Calculated properties

According to r2SCAN, tetragonal As5Sc4Ti [No. 87] has an avg. Bader vol. (Sc) of 10.9 Å^3, an avg. Bader vol. (Ti) of 10.9 Å^3 and an avg. Bader vol. (As) of 28.6 Å^3.

According to r2SCAN, hexagonal Ag2Ba3InSr3 [No. 189] has an avg. Bader vol. (Ba) of 37.8 Å^3, an avg. Bader vol. (Sr) of 26.7 Å^3, an avg. Bader vol. (Ag) of 54.8 Å^3 and an avg. Bader vol. (In) of 68.1 Å^3.

At the r2SCAN level, monoclinic F8MgY2 [No. 12] shows an avg. Bader vol. (Y) of 11.9 Å^3, an avg. Bader vol. (Mg) of 4.4 Å^3 and an avg. Bader vol. (F) of 14.2 Å^3.

At the r2SCAN level, orthorhombic Ge2Zn2Zr [No. 63] shows an avg. Bader vol. (Zr) of 14.5 Å^3, an avg. Bader vol. (Zn) of 14.1 Å^3 and an avg. Bader vol. (Ge) of 20.1 Å^3.